Computed values

1. thallium(I) orthovanadate [Imm2, No. 44]: r²SCAN + spin-orbit coupling valence-band spin splitting Δ_v 2 meV, linear spin-splitting coefficient for holes 0.06 eV Å, CB spin splitting 46 meV
2. BiTiO3Cl [C2/m, No. 12]: r²SCAN + spin-orbit coupling valence-band spin splitting Δ_v 0.00 meV, linear spin-splitting coefficient for holes 0.00 eV Å, CB spin splitting 0.00 meV, linear spin-splitting coefficient of the conduction band 0.00 eV Å
3. lanthanum orthotantalate [P21/c, No. 14]: r²SCAN + spin-orbit coupling valence-band spin splitting Δ_v 0.00 meV, linear spin-splitting coefficient for holes 0.00 eV Å, CB spin splitting 0.00 meV, linear spin-splitting coefficient of the conduction band 0.00 eV Å
4. Tl2AgAsCl6 [I4/m, No. 87]: r²SCAN + spin-orbit coupling valence-band spin splitting Δ_v 0.00 meV, linear spin-splitting coefficient for holes 0.00 eV Å, CB spin splitting 0.00 meV, linear spin-splitting coefficient of the conduction band 0.00 eV Å
5. BeSeO3·H2O [P212121, No. 19]: r²SCAN + spin-orbit coupling valence-band spin splitting Δ_v 0.00 meV, CB spin splitting 6 meV, linear spin-splitting coefficient of the conduction band 0.07 eV Å
6. Sr2Cu2ZrSe5 [C2/m, No. 12]: r²SCAN + spin-orbit coupling valence-band spin splitting Δ_v 0.00 meV, linear spin-splitting coefficient for holes 0.00 eV Å, CB spin splitting 0.00 meV, linear spin-splitting coefficient of the conduction band 0.00 eV Å
7. Na2BeTiS4 [I-4, No. 82]: r²SCAN + spin-orbit coupling valence-band spin splitting Δ_v 2 meV, linear spin-splitting coefficient for holes 0.05 eV Å, CB spin splitting 0.00 meV
8. zinc gallium oxide [Imma, No. 74]: r²SCAN + spin-orbit coupling valence-band spin splitting Δ_v 0.00 meV, linear spin-splitting coefficient for holes 0.00 eV Å, CB spin splitting 0.00 meV, linear spin-splitting coefficient of the conduction band 0.00 eV Å
9. Sr2Hf3S8 [C2/m]: r²SCAN + spin-orbit coupling valence-band spin splitting Δ_v 0.00 meV, linear spin-splitting coefficient for holes 0.00 eV Å, CB spin splitting 0.00 meV, linear spin-splitting coefficient of the conduction band 0.00 eV Å
10. Sr3CdBr8 [C222]: r²SCAN + spin-orbit coupling valence-band spin splitting Δ_v 0.00 meV, linear spin-splitting coefficient for holes 0.09 eV Å, CB spin splitting 0.00 meV
11. TlAuCl3 [C2/m]: r²SCAN + spin-orbit coupling valence-band spin splitting Δ_v 0.00 meV, linear spin-splitting coefficient for holes 0.00 eV Å, CB spin splitting 0.00 meV, linear spin-splitting coefficient of the conduction band 0.00 eV Å
12. lead bromide chloride [R-3m, No. 166]: r²SCAN + spin-orbit coupling valence-band spin splitting Δ_v 0.00 meV, linear spin-splitting coefficient for holes 0.00 eV Å, CB spin splitting 0.00 meV, linear spin-splitting coefficient of the conduction band 0.00 eV Å
13. Rb2KReO4 [I-4]: r²SCAN + spin-orbit coupling valence-band spin splitting Δ_v 3 meV, CB spin splitting 31 meV, linear spin-splitting coefficient of the conduction band 0.24 eV Å
14. BaMgHF3 [Cmcm]: r²SCAN + spin-orbit coupling valence-band spin splitting Δ_v 0.00 meV, linear spin-splitting coefficient for holes 0.00 eV Å, CB spin splitting 0.00 meV, linear spin-splitting coefficient of the conduction band 0.00 eV Å
15. ZnB2S4O16 [P21/c, No. 14]: r²SCAN + spin-orbit coupling valence-band spin splitting Δ_v 0.00 meV, linear spin-splitting coefficient for holes 0.00 eV Å, CB spin splitting 0.00 meV, linear spin-splitting coefficient of the conduction band 0.00 eV Å
16. hexagonal tungstia [P6/mmm, No. 191]: r²SCAN + spin-orbit coupling valence-band spin splitting Δ_v 0.00 meV, linear spin-splitting coefficient for holes 0.00 eV Å, CB split-off energy 0.31 eV, CB spin splitting 0.00 meV, linear spin-splitting coefficient of the conduction band 0.00 eV Å
17. BaSrMgS3 [Pnma, No. 62]: r²SCAN + spin-orbit coupling valence-band spin splitting Δ_v 0.00 meV, linear spin-splitting coefficient for holes 0.00 eV Å, CB spin splitting 0.00 meV, linear spin-splitting coefficient of the conduction band 0.00 eV Å
18. orthorhombic germanium(II) telluride: r²SCAN + spin-orbit coupling valence-band spin splitting Δ_v 0.00 meV, linear spin-splitting coefficient for holes 0.00 eV Å, CB spin splitting 0.00 meV, linear spin-splitting coefficient of the conduction band 0.00 eV Å
19. AgGaI2Br2 [P1, No. 1]: r²SCAN + spin-orbit coupling valence-band spin splitting Δ_v 6 meV, linear spin-splitting coefficient for holes 0.13 eV Å, CB spin splitting 6 meV, linear spin-splitting coefficient of the conduction band 0.25 eV Å
20. ordered W0.75Mo0.25Te0.5Se1.5 [P3m1, No. 156]: r²SCAN + spin-orbit coupling valence-band spin splitting Δ_v 400 meV, CB spin splitting 20 meV
21. LiTlHg2S4 [I-42m]: r²SCAN + spin-orbit coupling valence-band spin splitting Δ_v 7 meV, linear spin-splitting coefficient for holes 0.29 eV Å, CB spin splitting 0.00 meV
22. BaLaAuSeS2 [Cmcm]: r²SCAN + spin-orbit coupling valence-band spin splitting Δ_v 0.00 meV, linear spin-splitting coefficient for holes 0.00 eV Å, CB spin splitting 0.00 meV, linear spin-splitting coefficient of the conduction band 0.00 eV Å
23. monopotassium oxalate [P21/c, No. 14]: r²SCAN + spin-orbit coupling valence-band spin splitting Δ_v 0.00 meV, linear spin-splitting coefficient for holes 0.00 eV Å, CB spin splitting 0.00 meV, linear spin-splitting coefficient of the conduction band 0.00 eV Å
24. C6H16MgO8 [P21/c, No. 14]: r²SCAN + spin-orbit coupling valence-band spin splitting Δ_v 0.00 meV, linear spin-splitting coefficient for holes 0.00 eV Å, CB spin splitting 0.00 meV, linear spin-splitting coefficient of the conduction band 0.00 eV Å